Computed values

compound	symmetry	case	theory	remark	result
Ti2VC3	Immm	-	DFT (PBEsol)	-	average nearest-neighbor distance around V (CN = 6) 2.100 Å
(1 1 1) Si surface	-	H-terminated 9.4 Å slab	HSEsol	-	E_vac − E_VBM 5.2 eV
(0001) Mo2As2O surface	R-3m	12.6 Å thick layer	DFT (r2SCAN)	doubtful: it includes the strain energy of another functional's geometry	surface formation energy 0.5 J m-2
alpha-MgPd3	I4/mmm	-	DFT (PBE)	doubtful	near-Fermi-level density of states (DOS, window half-width ≈ 0.4 eV) 0.717 states/eV per atom
Zr10CuAuSn6	P-31m	-	PET-OMat-S (machine-learned potential)	-	speed of sound (shear waves, polycrystal) 2.752 km/s; Debye temperature derived from elastic moduli 326.9 K
Ta2AsP	Imm2	(010) surface, 3.4 Å film	DFT-LDA	-	E_vac − E_VBM 5.1 eV
SnGe3Si8	P3m1	point defect V_Si (q = 0) (site 5 of 8), 36-atom supercell, elemental reference states	optB88-vdW	doubtful: it includes the strain energy of another functional's geometry	energy of formation 1.9 eV
BN	-	point defect N_B (q = 0) in a sheet, 32-atom supercell	hybrid DFT (HSE06)	doubtful	E_vac − E_VBM 5.3 eV
SnGe3	R3m	(11-20) surface, 4.2 Å film, hydrogen-capped	r²SCAN+D3(BJ)-ATM	-	CBM depth below vacuum 3.3 eV
TaMoN2	P3m1	point defect V_Mo (q = 0) (site 1 of 2), 32-atom supercell, elemental reference states	DFT (PBEsol)	doubtful: it includes the strain energy of another functional's geometry	energy of formation 2.4 eV
(11-20) Na2Li2TeSe surface	R3m	7.1 Å thick layer	HSE06@PBE	-	calculated direct gap Eg,dir 2.952 eV
Y2Sc6AlInN10	P1	-	DFT-LDA	-	formation enthalpy -1.9 eV per atom